{"compound": "hydroxylated (101) surface of α-cristobalite SiO2, 4.9 OH nm⁻², all single silanols", "system": "reaction O-H* + HfCp2Cl2 → O-Hf(C5H5)2Cl* + HCl (first ligand exchange), surface supercell of 1.63 nm²", "method": "RPBE//r2SCAN+rVV10", "remark": "r2SCAN+rVV10 missed its lab check on barriers", "forward activation energy, maximum minimum-to-transition-state rise [eV]": 1.14, "energy of the transition state above the separated reactants [eV]": 1.24, "activation energy of the reverse step, largest rise from a minimum to a saddle [eV]": 0.67}
{"compound": "otherwise H-terminated InN(0001)", "system": "reaction NH2* + H* → NH3(g) (recombinative desorption) at two neighbouring top atoms (In-NH2 and In-H), H on 3 of every 4 surface atoms, 1.30 nm² slab cell", "method": "RPBE//r2SCAN+rVV10", "remark": "r2SCAN+rVV10 missed its lab check on barriers; the surface rearranged as it relaxed", "activation energy barrier (E_a) [eV]": 1.10}
{"compound": "amorphous Na2Si2O5", "system": "reaction Na-O + NH3 → Na-NH2 + H-O of one molecule with one Na-O bond, at one 2.24 Å bond picked as typical, with the attacked Na bonded to 5 O, and the leaving O to 1 Si and 3 Na at angles of 86°, 116° and 120° to the bond", "method": "r2SCAN+rVV10", "remark": "barely checked against measurements; a learned potential made the glass; other bonds change too; probably about 0.2 eV too low, to judge by coupled cluster on molecules; the search is unsure in glasses with a metal; the attacked bond doesn't fully break; a higher saddle may lie on the way", "reaction barrier measured from the molecule's most stable state beside the bond [eV]": 1.59}
{"compound": "H-covered Si(111)", "system": "reaction GeCl2(g) + H* → GeHCl2* (insertion in a surface bond) at a surface Si atom, surface supercell of 1.15 nm²", "method": "r2SCAN+rVV10", "remark": "not checked against measurements", "E_a (relative to the adsorbed state) [eV]": 1.03, "energy of the transition state above the separated reactants [eV]": 0.62, "energy barrier of the reverse step [eV]": 1.59, "max(E_j − E_i) over all states i and later states j of the reaction path [eV]": 1.03}
{"compound": "Ge(100)(2×1) with two H atoms per dimer (one on each Ge)", "system": "etch step (*Ge)2(*GeH)GeH + HF(g) → (*Ge)2GeHF + *GeH2 (HF breaking the Ge-Ge dimer bond), in-plane cell area of 1.28 nm²", "method": "HSE06-D3(BJ)//r2SCAN+rVV10 with a ωB97M-V cluster correction", "remark": "r2SCAN+rVV10 missed its lab check on barriers", "forward barrier from the adsorbed state [eV]": 1.59}
{"compound": "4H-SiC(0001):H (1 H per top Si)", "system": "etch step (*C)3Si• + CH3F(g) → (*C)3SiF + CH3(g) (the dangling bond taking F from CH3F), in-plane cell area of 0.98 nm²", "method": "HSE06-D3(BJ)//r2SCAN+rVV10 with a ωB97M-V cluster correction", "remark": "r2SCAN+rVV10 missed its lab check on barriers; a barrierless path may exist; on the hexagonally stacked one of this polytype's two terraces; semilocal DFT tends to lower or remove radicals' barriers", "forward barrier from the adsorbed state [eV]": 0.72, "ΔE_TS vs. isolated reactants [eV]": 0.61, "reverse barrier height measured from the adsorbed product state [eV]": 2.62}
{"compound": "Si3N4 (amorphous, surface NH2: 4.3 nm⁻², surface NH: 4.3 nm⁻²)", "system": "etch step (*N)3Si(NH2) + HF(g) → (*N)3SiF + NH3(g) (HF replacing NH2, with a neighbouring group of the surface as the proton's relay), Si site, reactant r(Si-N) = 1.72, 1.75, 1.77, 1.77 Å, rupture of the 1.72 Å bond, A_cell = 1.16 nm²", "method": "HSE06-D3(BJ)//r2SCAN+rVV10 with a ωB97M-V cluster correction", "remark": "r2SCAN+rVV10 missed its lab check on barriers; its edge-sharing tetrahedra may be unusually reactive; one patch of a glass that a learned potential made; one site of one small amorphous model; the surface is metastable, as it has a lower form", "forward barrier from the adsorbed state [eV]": 1.34, "ΔE_TS vs. isolated reactants [eV]": 0.47, "reverse barrier height measured from the adsorbed product state [eV]": 1.70, "overall reaction barrier, taken as the greatest climb from any state to a later one on the energy profile including desorption [eV]": 1.34}
{"compound": "CaO (100) surface, no adsorbates", "system": "ligand transfer O* + Hhfac → O-H* + hfac*, which hands hfac to a top Ca atom (originally bonded to 5 O), cell area 1.37 nm²", "method": "r2SCAN+rVV10", "remark": "not checked against measurements; no saddle was found", "activation energy from the initial state [eV]": 0.00}